Calculated properties

Crystal; Symmetry; System; Functional; Migration barrier for interstitial Ag along the easiest path, by HSE06 [eV]
SbB3O6; C2; ion: Ag, by: interstitial, directions: 1; a search for hops corrected in HSE06 (with a learned potential, which alone relaxed some or all structures); 0.584